DFT results

Ag-doped Σ3 (112)[1-10] symmetric tilt grain boundary of fcc Rh, most energetically favourable site, 1 impurity atom per 0.71 nm² by r²SCAN => d_min(Ag-Rh) at the Ag solute 2.69 angstrom, Bader partial charge of the Ag impurity atom 0.09 e, site volume of the Ag solute from Voronoi tessellation 15.7 Å³